Simulation summary

CsKGeTe3 (P-1)
functional: r2SCAN+rVV10
energy of formation: -0.76 eV per atom

Y2GeCl2 (R-3m)
functional: r2SCAN+rVV10
energy of formation: -1.96 eV per atom

monoclinic Na₂AgPuBr₈ (P2/m)
functional: r2SCAN+rVV10
energy of formation: -1.28 eV per atom

trigonal AcCr(PO₄)₂ (P-3)
functional: r2SCAN+U
energy of formation: -2.95 eV per atom

monoclinic RbIn₂MoF₈ (C2/m)
functional: r2SCAN+U
energy of formation: -2.65 eV per atom

trigonal CsCrSnCl₆ (P312)
functional: r2SCAN+U+rVV10
energy of formation: -1.49 eV per atom

monoclinic AgZn₄Ga₅ (C2/m)
functional: r2SCAN
energy of formation: 0.08 eV per atom

rhombohedral CaPd₄AlSn₂ (R-3m)
functional: r2SCAN
energy of formation: -0.69 eV per atom

cubic ScCoIrAl (F-43m)
functional: r2SCAN
energy of formation: -0.78 eV per atom

tetragonal V₂CrPd₉ (P4/mmm)
functional: r2SCAN
energy of formation: -0.25 eV per atom

orthorhombic Sr₂CdAsP (Cmc2₁)
functional: r2SCAN+rVV10
energy of formation: -1.13 eV per atom

tetragonal CuAl₅Te₈ (P-42m)
functional: r2SCAN+rVV10
energy of formation: -0.48 eV per atom